Computed values

We ran DFT (r2SCAN) on an O atom (bonded to 2 Ga and 1 Zn; 3.51 Å from the defect) at an O vacancy (charge 0; the missing O was bonded to 2 Ga and 1 Zn; nearest metals Ga at 1.5 Å, Zn at 1.8 Å, In at 2.5 Å, Ga at 3.0 Å and Zn at 3.2 Å) in a-InGaZnO (In:Ga:Zn = 2:3:1) (remark: not checked against measurements; a learned potential made the glass; with the core hole its sign may differ) and found that its initial-state chemical shift of the O 1s binding energy from its mean in the defect-free film is 0.02 eV and its O 1s BE shift (initial state only, same atom, defective minus pristine) is -0.09 eV.

When O-site Cl in amorphous Ga-Zn mixed oxide ([Ga]:[Zn] = 1:1) (Fermi level at the conduction band minimum, against ½Cl2 and ½O2) is calculated with HSE06 (relaxed in HSE06) (remark: a learned potential made the glass; not checked against measurements), the standard deviation of the formation energy over sites, charge state +1 is 0.33 eV.

When (111)-oriented polar orthorhombic Hf0.5Zr0.5O2 (space group Pca2_1) between short-circuited (0001)-oriented ruthenium electrodes (6 cation planes thick, ordered alloy, hcp Ru strained to fit the film, abrupt single-domain model, polarization counted from cubic fluorite, with Mo in place of all the outermost cations and 1 O added for each outermost cation at its top interface, polarized toward the top interface, planes counted from the interface that the polarization points away from) is calculated with r2SCAN+rVV10 (remark: not checked against measurements; the film became distorted at an interface), the average Bader charge of the cations in cation plane 1 is 2.58 e, the average Bader charge of the cations in cation plane 2 is 2.67 e, the average Bader charge of the cations in cation plane 3 is 2.67 e, the average Bader charge of the cations in cation plane 4 is 2.67 e, the average Bader charge of the cations in cation plane 5 is 2.67 e and the average Bader charge of the cations in cation plane 6 is 2.17 e.

When the gas-phase dissociative ionization e⁻ + TiH(iPr)3 → Ti(iPr)3⁺ (rearranged) + H + 2 e⁻ is calculated with PBE0-D3(BJ)//ωB97X-D3(BJ) (remark: not checked against measurements), the 0 K thermochemical limit for the reaction is 7.87 eV.

We ran DFT (r2SCAN) on Y on Hf's site next to a vacancy of O in HfZrO4 [Pc] (an ordered alloy, in its lowest form at each charge) (remark: not checked against measurements) and found that its relaxation volume ΔV_rel of the -1 charge state, Fermi energy at the valence band edge is 5.2 Å³, its relaxation volume (charge state -1, electron reservoir at the CBM) is 3.1 Å³, its biaxial strain coefficient of the formation energy ((001) plane, tensile strain positive) in charge state -1, Fermi energy at the valence-band maximum is -101 meV/% and its dE^f/dε under [100] uniaxial tension, charge state -1, EF = EV is 0 meV/%.

We ran hybrid DFT (HSE06) on a defect pair of a Li atom occupying a Mg lattice site and the O vacancy in MgO (charge 0, spin 1/2, about C4v symmetry, nucleus: O with 6 Mg at 2.09 to 2.11 Å, 6.33 Å from the atom with the most spin, mean of 4 alike) and found that its ¹⁷O principal hyperfine coupling constant (smallest in magnitude) is -1.06 MHz, its intermediate-magnitude principal value of the ¹⁷O hyperfine tensor is -1.08 MHz, its largest-magnitude principal value of the ¹⁷O hyperfine tensor is -1.44 MHz and its core-polarization contribution to the ¹⁷O isotropic hyperfine coupling constant is 0.03 MHz.

We ran rev-vdW-DF2 on monolayer ZrSSe on monolayer SnS2, Se-Zr-S from the bottom, in AbC BcA stacking (sites lettered from the bottom, anions in capitals, strained to a common lattice) (remark: not checked against measurements) and found that its calculated band-gap energy is 0.5 eV.

We ran DFT (PBEsol) on a single P atom adsorbed on Hf(0001) (remark: not checked against measurements) and found that its Ead, free-atom reference (negative for exothermic adsorption) is -5.863 eV.

We ran HSE06 ΔSCF on r2SCAN geometries on an In atom (neighbours O at 2.11, 2.16, 2.16, 2.20, 2.20 and 2.24 Å; nearest metal In at 3.17 Å; 2.71 Å from the defect) at interstitial H (charge +1; as a hydroxyl; nearest metals In at 2.5 Å, In at 2.7 Å, In at 2.9 Å, In at 3.0 Å and In at 3.1 Å) in indium gallium oxide (amorphous, 3 In per 1 Ga) (remark: not checked against measurements; a learned potential made the glass; without the cell's charged background, about 0.2 eV higher per unit of positive charge) and found that its In 3d core-level binding energy shift relative to the In average in the defect-free film is 0.36 eV.

When Al on Ga's site next to Ti on Ga's site in beta-Ga2O3 [C2/m] (charge 0, spin 1/2, on the Ga site with 6 O at a mean 2.00 Å and the Ga site with 6 O at a mean 2.00 Å, about C1 symmetry, nucleus: Ga with 4 O at 1.82 to 1.86 Å, 3.33 Å from the atom with the most spin) is calculated with r2SCAN on HSE06 geometries (remark: rough, as it's sensitive to the k-mesh; the isotropic part lacks core polarization; in a test radical the isotropic part was over 25% off the all-electron value), the gallium-69 contact hyperfine constant is 47.2 MHz and the Ga-69 dipolar hyperfine constant A_dip (A∥ = A_iso + 2A_dip) is 1.26 MHz.

When a defect pair of substitutional Al and the Fe interstitial in Si (net spin 4 μB at charge +1 and 3 μB at charge 0) is calculated with r2SCAN + one-dimensional multiphonon theory with HSE06 coupling (remark: one charge would lose its carrier to a band; the carrier changes its orbital on the way; such values missed their lab check badly, and real capture can be far faster), the hole trapping cross-section at 300 K, direct multiphonon mechanism, trap charge 0 before capture is 1e-16 cm².

When an O atom (neighbours Ga at 1.87 Å (which has 5 O), In at 2.10 Å (5 O), In at 2.17 Å (6 O), In at 2.47 Å (6 O)) in amorphous In-Ga oxide (In:Ga = 1:2) (defect-free, quenched sample 5, 1 eV broadening, energy scale calibrated to ZnO's measured peak) is calculated with r2SCAN with a full core hole (remark: such values missed their lab check; a learned potential made the glass), the O K-edge absorption onset at a cross section of 0.25 Mb is 532.05 eV, the O K-edge XAS intensity-weighted average energy (IWAE, 528–548 eV) is 538.73 eV, the E_peak (O K-edge XAS, peak 1 of 3) is 533.5 eV, the O K-edge absorption peak energy (2nd of 3 peaks) is 539.3 eV and the energy position of peak 3 of 3 in the O K-edge absorption spectrum is 543.4 eV.

When a defect pair of substitutional Be and substitutional N in cubic C [Fd-3m] (charge 0, spin 1/2, about Cs symmetry, nucleus: C with 4 C at 1.53 to 1.56 Å, 2.42 Å from the atom with the most spin, mean of 2 alike) is calculated with r2SCAN on HSE06 geometries, the atomic spin population (Voronoi partitioning) is 0.036 electrons.

When a defect pair of the Sb vacancy and the H interstitial in GaSb (charge +2) is calculated with DFT (r2SCAN) (remark: such values missed their lab check, which had only other elements; one k-point can split like atoms by about 0.3 eV), the initial-state Ga 2p core-level binding energy shift relative to the pristine crystal for an atom 2.1 Å from the defect center is -0.04 eV, the initial-state chemical shift of the Ga 2p binding energy with respect to the defect-free host, averaged over 2 atoms located 3.3 Å from the center of the defect is 0.94 eV, the initial-state Ga 2p core-level binding energy shift relative to the pristine crystal for an atom 3.4 Å from the defect center is 1.00 eV, the initial-state chemical shift of the Sb 3d binding energy with respect to the defect-free host, averaged over 3 atoms located 3.9 Å from the center of the defect is 0.25 eV, the initial-state chemical shift of the Sb 3d binding energy with respect to the defect-free host, averaged over 6 atoms located 4.4 Å from the center of the defect is 0.45 eV and the initial-state chemical shift of the Sb 3d binding energy with respect to the defect-free host, averaged over 3 atoms located 4.8 Å from the center of the defect is 0.49 eV.

When an O atom (of a hydroxyl; neighbours Ga at 1.99 Å (which has 5 O), Ga at 2.01 Å (5 O); H at 0.966 Å; 0.97 Å from the defect) at interstitial H (charge -1; as a hydroxyl; nearest metals Ga at 2.5 Å, Ga at 2.5 Å, Ga at 2.6 Å, Ga at 3.0 Å and Ga at 3.1 Å) in gallium zinc oxide (amorphous, 2 Ga per 1 Zn) is calculated with r2SCAN ΔSCF (remark: a learned potential made the glass; metals trap two of the electrons; includes a lasting rearrangement of the glass; without the cell's charged background, about 0.2 eV higher per unit of positive charge), the O 1s core-level binding energy shift relative to the O average in the defect-free film is 0.49 eV.

When a gain peak (mostly the O-H stretch of weakly hydrogen-bonded OH bonded to two Al) in the infrared difference spectrum (after less before, reacting groups only, field normal to the surface, 20 cm-1 line width) of the step O-MoCl4* + H2O → O-MoCl3(OH)* + HCl (earlier: MoCl5 binds at O-H and loses Cl as HCl) on hydroxylated alpha-Al2O3 (0001) carrying 15.3 × 10¹⁴ bridging OH/cm² (1.4 nm² cell) is calculated with r2SCAN+rVV10 (remark: not checked against measurements; the product may have lower forms), the IR band strength gained per cell, quoted for a single line with the same peak height is 64 km/mol.

We ran TASK on an interface-adjacent O vacancy for o-HfO2(100) on a-Al2O3 (2.8 Å into the orthorhombic HfO2 from interface 2, at a site bonded to 4 Hf) (remark: one site in one model; the same calculation in HSE06 missed its lab check) and found that its Et − EV (0/-1, o-HfO2) is 4.90 eV and its Et − EV (-1/-2, o-HfO2) is 5.38 eV.

When an O atom (in OS; bonded to S, and to Zr of the surface) of reacted SOCl2 (split into OS (on O and Zr), HCl (with H from the slab, on Zr) and Cl (on Zr)) on surface-hydroxylated m-ZrO2(-111) (4.5 OH_br/nm²) (coverage 0.75 per nm²) is calculated with HSE06 ΔSCF on r2SCAN+rVV10 geometries (remark: its lab check passed, but had no case like this; other products may be lower), the BE(O 1s) relative to E_vac of the surface prior to adsorption (single-line experimental calibration) is 536.64 eV and the O 1s BE shift from the substrate signal is 2.01 eV.

When an O atom (bonded to 2 Ga and 1 Zn; 3.97 Å from the defect) at interstitial H (charge +1; as a hydroxyl; nearest metals Zn at 2.3 Å, Zn at 2.4 Å, Ga at 2.8 Å, Zn at 3.1 Å and Ga at 3.2 Å) in a-InGaZnO (In:Ga:Zn = 1:1:2) is calculated with DFT (r2SCAN) (remark: such values missed their lab check; a learned potential made the glass), the nuclear quadrupole coupling constant C_Q of ¹⁷O is 5.25 MHz and the electric field gradient asymmetry parameter is 0.82.

When Y migration by the vacancy mechanism in IrAl [Pm-3m] (on Al's site, paired with a vacancy of Al) is calculated with RPBE on r2SCAN geometries (remark: the same calculation in r2SCAN missed its lab check), the Ea for diffusion at constant cv is 1.98 eV.

When S diffusion along the Σ7 (21-30)[0001] symmetric tilt grain boundary in hcp Ru is calculated with DFT (PBEsol) (remark: the same calculation in r2SCAN missed its lab check), the relative energy of substitutional S, referenced to the most stable S state there is 0.00 eV, the energy of the S_Ru–v_Ru pair above the most favourable S configuration there is 0.82 eV and the relative energy of the S interstitial or interstitialcy, referenced to the most stable S state there is 0.24 eV.

When barium-doped Hf0.5Zr0.5O2 in the polar Pca2_1 phase, Ba on 6.25% of cation sites with compensating V_O on 3.12% of O sites (clamped to the polar phase's (001) plane at -2% biaxial strain, in its own lowest orientation, one quasi-random Hf15Zr15Ba2O62 cell) is calculated with DFT (r2SCAN) (remark: not checked against measurements), the smallest of the three pseudocubic lattice parameters is 4.950 Å, the intermediate pseudocubic lattice parameter is 5.206 Å and the longest pseudocubic axis is 5.331 Å.

We ran HSE06-D3(BJ)//r2SCAN+rVV10 with a CCSD(T) cluster correction on the etch step (*Ge)SiH3 + H2O(g) → *GeH + SiH3(OH)(g) (H2O breaking the last Si-Ge back bond) on Ge(111) with a monolayer of H (one on each outermost Ge atom) (1.25 nm² cell) (remark: not checked against measurements) and found that its E_ads = E(surface + reactant) − E(surface) − E(reactant) is -0.10 eV, its ΣE(isolated products) − ΣE(isolated reactants) is -0.33 eV, its final-state energy relative to the separated reactants (products still adsorbed) is -0.57 eV and its energy required to desorb the volatile reaction product is 0.25 eV.

We ran ωB97X-D3(BJ) on the gas-phase ligand exchange Ni(acac)2 + Si2H6 → NiH(acac) + CH3C(O)CHC(CH3)OSiH2SiH3 (acac: acetylacetonate) and found that its Ni-H bond length in the first product (bond formed by the reaction) is 1.53 Å, its Mayer bond order of the new Ni-H bond in the first product is 0.98, its net atomic charge of Ni in the first product by Hirshfeld partitioning is 0.32 e, its Si–O internuclear separation for the new bond in the second-listed product is 1.70 Å, its Mayer bond order of the new Si-O bond in the second product is 1.09 and its Hirshfeld net atomic charge on the silicon atom at the site of reaction in the second product is 0.28 e.